Calculated properties

Ge2Bi2STe4 in R3m, neutral Ge monovacancy (next to 3 Te), 36-site supercell, all Δμ = 0 relative to the elemental phases; rVV10; defect formation enthalpy ΔHf 1.2 eV
TaFe4In in F-43m, neutral In-on-Ta antisite, 24-atom cell; TPSS; electronic density of states near the Fermi level (within about 0.4 eV) 0.734 states/eV per atom; spin polarization near the Fermi level -8.24 %; total magnetic moment per cell 29.85 μ_B; highest spin moment of any atom 2.014 μ_B
half-Heusler PtTiGe, Na substitutional on Ti, 1-in-8 replacement; DFT-r2SCAN; lattice constant a 5.979 Å; average bond length at the dopant site (4 nearest neighbors) 2.692 Å; change in average atomic volume 1.492 %
WCr in Imma, (001) surface, 12.8 Å film; DFT-r2SCAN; specific surface energy 3.4 J/m2
MgScS2 in R-3m, neutral Mg vacancy, 28-atom cell, from the pure elements; GAM; defect formation enthalpy ΔHf -1.2 eV
TiCdNa2O4 in I-4, (100) face, film 10.2 angstroms in thickness; r2SCAN+D3(BJ)-ATM; ionisation energy 6.2 eV
Al2GaInN4 in P-42c, neutral Ga monovacancy, 32-site supercell, all Δμ = 0 relative to the elemental phases; DFT-r2SCAN; defect formation enthalpy ΔHf 7.6 eV
GaRh2YSi in P4/nmm; rev-vdW-DF2; electronic density of states near the Fermi level (within about 0.4 eV) 0.570 states/eV per atom
AlVTa in Imma, neutral vanadium antisite on the Ta site, 36 atoms per supercell; DFT-r2SCAN; electronic density of states near the Fermi level (within about 0.4 eV) 0.782 states/eV per atom
ZrSnO3 in R-3, two-dimensional structure, 1L; TASK; directionally averaged hole effective mass (harmonic mean) 1.561 m₀
GaGe2Sb in I-42d, neutral Ge monovacancy, 32-site supercell, all Δμ = 0 relative to the elemental phases; DFT-HSE06 (remark: doubtful: it includes the strain energy of another functional's geometry); defect formation enthalpy ΔHf 1.2 eV
CuKS in Pnma, (001) face, film 6.2 angstroms in thickness; PET-OMat-S (machine-learned potential); specific surface energy 0.2 J/m2